SbSc3Se2 (#15)
functional: DFT (PBEsol)
K_0: 82 GPa

ordered Sn0.75Ge0.25S0.25Se1.75 (#156), neutral Se vacancy (VSe) (site 3 of 7), supercell of 48 atoms
functional: DFT (LDA)
calculated energy of the lowest unoccupied state relative to the highest occupied state: 0.000 eV

(11-20) Cd4NaP3 surface (#166), thickness t = 6.5 Å
functional: TM
remark: doubtful: the gap is so narrow that the bands may be crossed or inverted
calculated E_g^dir: 0.110 eV

Zr3CoAl3Sn2 (P-62m)
functional: DFT (PBEsol)
softest optical mode frequency at q = 0 (negative if unstable): 105.7 cm^-1

(1 0 0) CGe3Si4 surface (#121), thickness t = 7.9 Å
functional: DFT (PBEsol)
specific surface energy: 1.38 J m⁻²

(11-20) F6ReZn surface (#148), thickness t = 12.9 Å
functional: HISS
conduction band minimum below the vacuum level: 4.05 eV

GeSSb4Te6 (#164), Hf substituting for Sb (HfSb) (next to 6 Te), site fraction 1/12
functional: r²SCAN+rVV10
lattice parameter a: 4.239 angstrom
c lattice constant: 23.36 angstrom
mean dopant–neighbour distance over the 6 closest atoms: 2.909 angstrom
relative change in mean atomic volume: 0.218 %

In3Ga2PSb4 (Imm2), (100) surface, 4.4 Å film
functional: DFT (r2SCAN)
conduction band minimum below the vacuum level: 3.88 eV

kesterite-type Cu2GeTe4Zn, Co substituting for Ge (CoGe), site fraction 1/4
functional: DFT (PBEsol)
remark: doubtful: the moment doesn't fit the electron count, so bands are partly filled on this k-mesh
net spin magnetic moment per cell: 1.692 μ_B
largest atomic spin magnetic moment: 1.390 μ_B

Ga4PdPt3Y2 (#21), Al substituting for Ga (AlGa) (site 2 of 3), site fraction 1/12
functional: r²SCAN+rVV10
substitution energy E_sub: -0.38 eV

Al2C2Nb3Zr (#156), P substituting for C (PC) (next to 3 Nb and 3 Zr), site fraction 1/8
functional: hybrid DFT (HSE06)
electronic DOS in a window of about ±0.4 eV centered on the Fermi energy: 0.325 states/eV per atom

ordered Ga0.625Al0.375As0.5Sb0.5 (#8), neutral As vacancy (VAs) (site 2 of 4), supercell of 32 atoms
functional: DFT (r2SCAN)
average outward displacement of the defect's nearest neighbors: -0.207 angstrom
maximum host-atom displacement: 0.932 angstrom